Computed values

PBEsol run on clean (-111) facet of m-HfO2, band of the skeletal bend at N bonded to two C, Hf and Si (mixed with the skeletal bend at Si bonded to two C, N and O; one mode per cell) at the reacting site after the step SiMe2(NMe2)2 → SiMe2(NMe2)* + NMe2*, 1.3 nm² cell (remark: not checked against measurements; the product may have lower forms; rough, from few k-points) finished: per-cell infrared absorption intensity summed over x and y in the surface plane = 34 km/mol